First-principles data

Task: estimate the HSE06-D3(BJ)//r2SCAN+rVV10 with a ωB97M-V cluster correction result for the etch step (*O)3SiF + HF(g) + iPrOH(g) → (*O)2SiF2 + *OH + CH3(CH(CH3)(OH))(g) (HF breaking the Si-O back bond, with iPrOH as the proton's relay) on amorphous SiO2 surface with a coverage of 4.1 OH/nm² (at the Si that starts bonded to F at 1.58, O at 1.60, O at 1.61 and O at 1.63 Å, whose 1.61 Å bond breaks, 1.45 nm² cell) (remark: r2SCAN+rVV10 missed its lab check on barriers; one patch of a glass that a learned potential made; one site of one small amorphous model; the reference surface relaxed to a lower form; the surface is metastable, as it has a lower form).
Answer: barrier height ΔE‡ above the adsorbed pre-reaction complex 0.85 eV, TS energy relative to isolated reactants -0.36 eV and backward barrier from the surface-bound products 1.66 eV